Simulation summary

Calculations on CsCaCrCl6 (space group P312) with r2SCAN+U+rVV10 yield an opposite-spin valence band edge below the VBM of 0.29 eV and a spin splitting between the conduction band edges of 1.34 eV.
Calculations on cerium formate (space group R3m) with r2SCAN+U yield an opposite-spin valence band edge below the VBM of 2.12 eV and a spin splitting between the conduction band edges of 0.63 eV.
With r2SCAN+U+rVV10, we obtain for LiIn2VCl5 (space group Cmc2_1) an opposite-spin valence band edge below the VBM of 0.53 eV and a spin splitting between the conduction band edges of 0.00 eV.
With r2SCAN+U, we obtain for MnGa4O8 (space group C2/m) an opposite-spin valence band edge below the VBM of 0.01 eV and a spin splitting between the conduction band edges of 0.89 eV.
Calculations on Na3La3PaS8 (space group R-3m) with r2SCAN+rVV10 yield an opposite-spin valence band edge below the VBM of 2.34 eV and a spin splitting between the conduction band edges of 0.08 eV.
With r2SCAN+U, we obtain for Cs4U3Si4O17 (space group Cm) an opposite-spin valence band edge below the VBM of 2.31 eV and a spin splitting between the conduction band edges of 0.37 eV.
Calculations on K2CeAlSi4O12 (space group C2/c) with r2SCAN+U yield an opposite-spin valence band edge below the VBM of 3.06 eV and a spin splitting between the conduction band edges of 0.05 eV.
Calculations on ScAm3O6 (space group R-3) with DFT (r2SCAN) yield an opposite-spin valence band edge below the VBM of 2.70 eV and a spin splitting between the conduction band edges of 1.54 eV.
With r2SCAN+rVV10, we obtain for C26H30Co2N16O6 (space group P-1) an opposite-spin valence band edge below the VBM of 0.25 eV and a spin splitting between the conduction band edges of 0.00 eV.
Calculations on C20H30MnN16O4S2 (space group P-1) with r2SCAN+rVV10 yield an opposite-spin valence band edge below the VBM of 1.38 eV and a spin splitting between the conduction band edges of 0.00 eV.
With r2SCAN+U, we obtain for Rb3Li2NpCl9 (space group P-3m1) an opposite-spin valence band edge below the VBM of 0.02 eV and a spin splitting between the conduction band edges of 0.68 eV.
Calculations on BaCu3V2O8(OH)2 (space group P-1) with r2SCAN+U yield an opposite-spin valence band edge below the VBM of 0.01 eV and a spin splitting between the conduction band edges of 0.06 eV.
Calculations on K2GaNpCl6 (space group R3) with r2SCAN+U yield an opposite-spin valence band edge below the VBM of 1.10 eV and a spin splitting between the conduction band edges of 0.72 eV.
With r2SCAN+rVV10, we obtain for C14H12CuN4O4 (space group C2/c) an opposite-spin valence band edge below the VBM of 0.61 eV and a spin splitting between the conduction band edges of 0.71 eV.
With r2SCAN+U, we obtain for CaV(CO3)2 (space group R-3) an opposite-spin valence band edge below the VBM of 2.93 eV and a spin splitting between the conduction band edges of 0.20 eV.
Calculations on Cu3MgMn4O12 (space group Im-3) with r2SCAN+U yield an opposite-spin valence band edge below the VBM of 0.43 eV and a spin splitting between the conduction band edges of 1.31 eV.
With r2SCAN+U, we obtain for Mn3OF8 (space group Cc) an opposite-spin valence band edge below the VBM of 1.03 eV and a spin splitting between the conduction band edges of 1.83 eV.
With r2SCAN+U, we obtain for CsNa2CeI6 (space group R3) an opposite-spin valence band edge below the VBM of 0.45 eV and a spin splitting between the conduction band edges of 0.89 eV.
With r2SCAN+U, we obtain for CoRh2GeO6 (space group R3) an opposite-spin valence band edge below the VBM of 0.10 eV and a spin splitting between the conduction band edges of 0.00 eV.
Calculations on KNaNpCl6 (space group P-31c) with r2SCAN+U yield an opposite-spin valence band edge below the VBM of 0.64 eV and a spin splitting between the conduction band edges of 0.65 eV.
Calculations on K2La6OsI12 (space group P2_1/c) with r2SCAN+rVV10 yield an opposite-spin valence band edge below the VBM of 0.12 eV and a spin splitting between the conduction band edges of 0.46 eV.
With r2SCAN+rVV10, we obtain for In2NpBr4F2 (space group C2/m) an opposite-spin valence band edge below the VBM of 0.14 eV and a spin splitting between the conduction band edges of 0.46 eV.
Calculations on KIn2TiBr6 (space group P-1) with r2SCAN+U+rVV10 yield an opposite-spin valence band edge below the VBM of 0.57 eV and a spin splitting between the conduction band edges of 0.64 eV.
Calculations on EuBS3O12 (space group C2/c) with DFT (r2SCAN) yield an opposite-spin valence band edge below the VBM of 0.08 eV and a spin splitting between the conduction band edges of 3.97 eV.
Calculations on KAmSiS4 (space group P2_1) with r2SCAN+rVV10 yield an opposite-spin valence band edge below the VBM of 0.70 eV and a spin splitting between the conduction band edges of 2.63 eV.
Calculations on C16H8Cl2CuN2O4 (space group P2_1) with r2SCAN+rVV10 yield an opposite-spin valence band edge below the VBM of 0.03 eV and a spin splitting between the conduction band edges of 0.06 eV.
With r2SCAN+U, we obtain for Ra2Cu3O4Br2 (space group I4/mmm) an opposite-spin valence band edge below the VBM of 0.97 eV and a spin splitting between the conduction band edges of 0.02 eV.
With r2SCAN+U, we obtain for RbMgNpBr6 (space group P-31c) an opposite-spin valence band edge below the VBM of 1.56 eV and a spin splitting between the conduction band edges of 0.78 eV.
Calculations on Ba4NpPu3O12 (space group R-3) with r2SCAN+U yield an opposite-spin valence band edge below the VBM of 0.13 eV and a spin splitting between the conduction band edges of 1.01 eV.
Calculations on RbRu(NH3)6(ClO4)2Cl2 (space group R-3) with r2SCAN+rVV10 yield an opposite-spin valence band edge below the VBM of 0.46 eV and a spin splitting between the conduction band edges of 2.89 eV.
Calculations on Li2Y2PaS6 (space group C2/m) with DFT (r2SCAN) yield an opposite-spin valence band edge below the VBM of 2.13 eV and a spin splitting between the conduction band edges of 0.11 eV.
Calculations on Rb2UCl5 (space group Pnma) with r2SCAN+U yield an opposite-spin valence band edge below the VBM of 2.98 eV and a spin splitting between the conduction band edges of 0.64 eV.